{"compound": "YZn11Al", "space_group": "Imm2, orthorhombic", "method": "r2SCAN", "volumetric mass density [g cm⁻³]": 7.00, "formation energy with respect to competing phases [meV per atom]": -1, "E_coh per atom [eV per atom]": 2.05, "total density of states (TDOS) at EF [per eV per atom]": 0.22}
{"compound": "Ba6Ni5O15", "space_group": "R32, rhombohedral", "method": "r2SCAN", "volumetric mass density [g cm⁻³]": 6.22, "formation energy with respect to competing phases [meV per atom]": 11, "E_coh per atom [eV per atom]": 5.03}
{"compound": "ordered Mg0.5Cd0.5Te0.75Se0.25", "space_group": "C2, monoclinic", "method": "r²SCAN+rVV10", "volumetric mass density [g cm⁻³]": 4.73, "formation energy with respect to competing phases [meV per atom]": 41, "E_coh per atom [eV per atom]": 2.89}
{"compound": "Ho3S2", "space_group": "R-3m, rhombohedral", "method": "r2SCAN", "volumetric mass density [g cm⁻³]": 7.93, "total density of states (TDOS) at EF [per eV per atom]": 0.41}